Simulation summary

formula & symmetry & system & functional & remark & result \\
\hline
diffusion of the O interstitial or interstitialcy in bulk rock-salt TiN & - & - & DFT-r2SCAN & not checked against measurements & Em 1.06 eV \\
OH–Si(111) with one OH on every atop site & - & band of the Si-O stretch of OH bonded to Hf and Si (2 modes per cell) at the reacting site after the step O-H* + HfCl4 → O-HfCl3* + HCl, simulation cell of 1.2 nm² & DFT-PBEsol & not checked against measurements; an idealized termination; the product may have lower forms & IR intensity per cell with the field normal to the surface 24 km/mol \\
interstitial N near the a-HfO2/a-In3GaZn2O8 interface & - & 0.6 Å into the amorphous In3GaZn2O8 from interface 2, bonded to 2 O at charge +3, bonded to 2 Hf + 1 In + 1 O at charge -1 & DFT-HSE06 & one site in one model & net spin moment of the cell at charge +1 0.00 μ_B; nearest-neighbour distance of the N atom (N–O), q = +1 1.403 Å; partial charge of the nitrogen atom from intrinsic atomic orbitals, charge state +1 -0.27 e \\
zinc-blende ZnSe & - & Ge atom occupying a Zn lattice site, electrically neutral, 1x10^20 defects/cc & PBEsol (partly with r²SCAN force constants) + T-matrix and Boltzmann transport & the same calculation in r2SCAN missed its lab check; from a small supercell, whose images affect the defect strongly & LTC at 300 K with a 20 nm boundary MFP 3.14 W/m·K; LTC at 300 K with a 100 nm boundary MFP 5.29 W/m·K; LTC at 300 K with a 1000 nm boundary MFP 7.60 W/m·K \\
hydrogen interstitial defect in amorphous In-Sn-Zn oxide of metal composition In:Sn:Zn = 3:1:2 & - & 145-atom supercell, sample 6 & DD-PBE0 + transition-state theory with r²SCAN prefactors & a learned potential made the glass; the activation energy is too high, to judge by measurements on In-Ga-Zn oxides & log₁₀(D / cm² s⁻¹) in charge state +1 at 100 °C -16.5; log₁₀(D / cm² s⁻¹) in charge state +1 at 200 °C -13.2; log₁₀(D / cm² s⁻¹) in charge state +1 at 300 °C -11.1; log₁₀(D / cm² s⁻¹) in charge state +1 at 400 °C -9.7 \\
AlN (P63mc) with Te on 1.39% of the N sites (6.7×10²⁰ cm⁻³) & - & periodic array of neutral dopants, at the undoped r2SCAN lattice, site symmetry m, no spin-orbit coupling & LAK on r²SCAN geometries & not checked against measurements & theoretical energy gap of the pure host crystal 5.366 eV \\
4H-SiC & - & F–Ti complex (F_i–Ti_Si), 4H polytype, charge 0, spin 1/2, on the quasi-cubic site of Si, about Cs symmetry, nucleus: F with 1 C at 1.43 Å and 1 Ti at 1.87 Å, part of the defect, 1.87 Å from the atom with the most spin & r²SCAN on HSE06 geometries & this charge is never the stable one & local spin population from Voronoi analysis 0.015 electrons \\
reaction Ru(dmbd)(CO)3* → Ru(CO)3* + dmbd* on Al-terminated RuAl(100) precovered with 22.3 Ru per nm² & - & 1.61 nm² cell, dmbd: 2,3-dimethylbutadiene & harmonic transition-state theory on RPBE//rev-vdW-DF2 & an adsorbed state may be short-lived; it may split as it lands; the surface itself rearranges; may include the slab's own magnetism; the layer rearranges into a higher form than its reference, and a lower one may exist; the search may have missed a lower arrangement of the layer; no saddle was found on the path; may be too fast, as any rise to the separated fragments isn't counted & log10 of the forward rate coefficient in s⁻¹ at 200 °C 7.6; log10 of the forward rate coefficient in s⁻¹ at 300 °C 8.6; log10 of the forward rate coefficient in s⁻¹ at 400 °C 9.4 \\
amorphous 2:3:1 indium-gallium-zinc oxide & - & H atom (of a hydroxyl; nearest O at 0.970 and 1.99 Å; its O has Zn at 1.96 Å (which has 4 O), Zn at 2.13 Å (5 O)) at interstitial H (charge -1; as a hydroxyl; nearest metals Zn at 2.3 Å, Zn at 2.4 Å, Ga at 2.5 Å, Ga at 2.6 Å and Zn at 2.7 Å) & DFT-r2SCAN & such values missed their lab check, which had only other elements; a learned potential made the glass; metals trap two of the electrons, and in HSE06 such forms are almost never as stable as charge +1 & ²H NMR quadrupolar coupling parameter C_Q 0.282 MHz; electric-field-gradient (EFG) asymmetry η 0.05 \\
C & Fd-3m, #227 & substitutional Co atom, defect charge -2, spin moment 3 μB, concentration 1·10²⁰ cm⁻³, neglecting scattering by free electrons and holes & PBEsol (partly with r²SCAN force constants) + T-matrix and Boltzmann transport & the same calculation in r2SCAN missed its lab check on dopants that give free carriers; leaves out scattering by the defect's spin or reorientation; from a small supercell, whose images affect the defect strongly & 200 K lattice thermal conductivity 990 W/m·K; 400 K lattice thermal conductivity 493 W/m·K; 600 K lattice thermal conductivity 416 W/m·K \\
RhSi & Pnma & Ge migration by the vacancy mechanism, on Si's site, paired with a vacancy of Si, axes b < a < c & optB86b-vdW on r²SCAN geometries & not checked against measurements; activation energies built on it missed their lab check & energy barrier for migration parallel to [010] 1.03 eV; upper bound on the migration barrier for three-dimensional diffusion 2.02 eV; highest saddle-point energy for solute jumps, relative to the most stable solute–vacancy pair 1.03 eV \\
hexagonal GaN & - & Zn–Al complex (Zn_Ga–Al_Ga), charge 0, spin 1/2, about C1 symmetry, nucleus: Ga with 4 N at 1.93 to 1.96 Å, 1.95 Å from the atom with the most spin, the highest in isotropic coupling's size of 3 such & DD-PBE0 on HSE06 geometries & - & ⁶⁹Ga quadrupole coupling constant 12.5 MHz; local spin population from Voronoi analysis -0.005 electrons \\
amorphous InGaZnO4 surface with 6.9 OH groups per nm² & - & band of the bend of OH bonded to two Zn (the higher in wavenumber of 2 such; one mode per cell) at the reacting site before the step O-H* + Si(OEt)4 → O-Si(OEt)3* + EtOH, simulation cell of 1.2 nm² & DFT-PBEsol & not checked against measurements; one small patch, and a learned potential made the glass & IR intensity per cell with the field normal to the surface 1.4 km/mol \\
(110) facet of CuCl & - & ligand transfer Cl* + Hacnac → acnac* + HCl (acnac = 4-iminopent-2-en-2-olate), which hands acnac to a top Cu atom (originally bonded to 3 Cl), cell area 1.60 nm² & HSE06-D3(BJ)//r²SCAN+rVV10 & r2SCAN+rVV10 missed its lab check on barriers; a higher saddle may lie on the way; no saddle was found; other bonds change too; the product has a lower form; the whole slab distorted, so it may not be the real surface & highest overall barrier between any state and a later state, with the desorption step counted 2.71 eV \\
amorphous phase of Co50Ta50 & - & quenched melt, moments initialised ferromagnetically, phonons neglected & LDA + Kubo-Greenwood on PBEsol geometries & the same calculation in PBEsol missed its lab check on glasses; a learned potential made the glass & single-channel residual resistivity for spin along the starting moments 280 μΩ·cm; residual resistivity of the antiparallel spin channel taken alone 280 μΩ·cm \\
vacancy on the Si site near the SiO2-on-4H-SiC(11-20) interface & - & distance to interface 1: 5.3 Å, within 4H-SiC, site coordination: 4 C & TASK & one site in one model; the defect moves or rebonds away from this site; the same calculation in HSE06 missed its lab check & effective correlation energy U for defect charge q = +1 0.77 eV; effective correlation energy U for defect charge q = 0 -0.92 eV; effective correlation energy U for defect charge q = -1 1.05 eV \\